Computed values

PBEsol ΔSCF on r2SCAN+rVV10 geometries gives a C atom (bonded to 3 H and C; 2.4 Å above the adsorbate-free surface's top heavy atom) of intact adsorbed C2H6 on O(2×2)/Ru(0001) surface with hcp-site O at 1/4 ML coverage (adsorbate coverage of 0.99 per nm²) a C 1s binding energy (referenced to the Fermi level, calibrated to one measured line) of 284.29 eV.